Calculated properties

| Crystal | Functional | Remark | ΔEr (each adsorbed species calculated separately) [eV] |
|---|---|---|---|
| breakdown of Ti(NH3)I4 already adsorbed on N/Ti-terminated TiN(100) into TiI4* and NH3* | optB88-vdW//rev-vdW-DF2 | this method puts whole depositions too far uphill; an adsorbed state has a lower form, perhaps behind a barrier | 1.78 |